DFT results

DFT (r2SCAN) run on NaRuBi2O6 (space group P21/c) (remark: not the ground state) finished: magnetization M = 0.30 μ_B/atom
DFT (r2SCAN) run on CrPt6Au (space group P4/mmm), neutral Cr antisite on the Pt site (Cr_Pt) (next to 4 Cr and 8 Pt), 32-atom cell finished: electronic density of states near the Fermi level (within about 0.4 eV) = 0.968 states/eV per atom, spin polarisation of the electronic states near the Fermi level = 34.41 %, maximum site-projected spin moment = 2.955 μ_B
DFT (r2SCAN) run on V2GaB (space group R3m) finished: cell volume per atom = 12.4 A^3/atom
DFT (r2SCAN) run on LaTaO4 (space group Cmc21), Rh substituting for Ta, 25% Rh finished: net spin magnetisation per cell = 2 μ_B, maximum site-projected spin moment = 0.942 μ_B
EV93 run on BeZnCd4Te6 (space group Cm) finished: effective mass of electrons = 0.13 m_e
PET-MAD-S 1.6+D3(BJ) (machine-learned potential) run on Zn2Si2PSb3 (space group C2) finished: B0 = 62 GPa
SOGGA11 run on HfTi2VO8 (space group Cm), neutral Ti vacancy (Vac_Ti) (6-fold site), 36-atom cell finished: net spin magnetisation per cell = 1 μ_B, maximum site-projected spin moment = 0.665 μ_B
hybrid DFT (HSE06) run on SrZn2P2 (space group P-3m1), neutral Zn interstitial, 30-atom cell, from the pure elements (remark: doubtful: it includes the strain energy of another functional's geometry) finished: E_form = 2.78 eV
PET-OMat-S+D3(BJ) (machine-learned potential) run on cubic titanium disulfide (space group Fd-3m), Ge substitutional on Ti (Ge_Ti), 1 in 16 finished: substitution energy E_sub = 3.58 eV
DFT (r2SCAN) run on Zr2RuGe2 (space group P4/mbm), neutral interstitial H atom (H_i), 30-atom cell, from the pure elements finished: E_form = -0.72 eV
DFT (r2SCAN) run on Cs2AlF5 (cesium pentafluoroaluminate) (space group P4/mmm), Si substitutional on Al (Si_Al), 1 in 4 finished: cell length a = 6.707 Å, length of lattice vector c = 3.863 Å, average distance from the dopant site to its 6 nearest neighbors = 1.703 Å, change in average atomic volume = 4.242 %
HISS run on MgPbSSe (space group P-6m2) finished: calculated Eg^dir = 1.761 eV, direction-averaged hole mass mh (harmonic mean) = 0.335 m_e
PET-MAD-S 1.6 (machine-learned potential) run on kotulskite (palladium monotelluride) (space group P63/mmc), S substitutional on Te (S_Te), 1 in 16 finished: substitution energy E_sub = 0.56 eV
DFT (r2SCAN) run on CaScGa (space group P4/nmm), Ge substituting for Ga, 1 in 8 finished: cell length a = 4.731 Å, length of lattice vector c = 7.015 Å, average distance from the dopant site to its 5 nearest neighbors = 2.842 Å, change in average atomic volume = -0.444 %
hybrid DFT (HSE06) run on CaRuGa2 (space group R-3m), Co substitutional on Ru (Co_Ru), 1 in 8 finished: electronic density of states near the Fermi level (within about 0.4 eV) = 0.386 states/eV per atom
DFT (PBEsol) run on MgZn5O6 (space group C2/m) finished: G_Hill = 74.24 GPa, Young's modulus (Voigt–Reuss–Hill average) = 196.0 GPa, Poisson's ratio (Voigt–Reuss–Hill average) = 0.320, speed of sound (longitudinal, polycrystalline) = 6.614 km s⁻¹, transverse sound velocity vt of the polycrystalline aggregate = 3.402 km s⁻¹